Crystal & Symmetry & Case & Theory & ΔE$_f$ [eV atom⁻¹] \\
\hline
Tl3S4 & R-3m & - & r2SCAN+rVV10 & -0.20 \\
SrZnO2 & P3121 & - & HSE06 & -2.14 \\
Ho$_8$CoCu$_8$Pb$_7$ intermetallic & #42 & - & r²SCAN & -0.38 \\
La$_{24}$In$_7$SbO$_{48}$ & #1 & non-spin-polarized & r2SCANh & -3.22 \\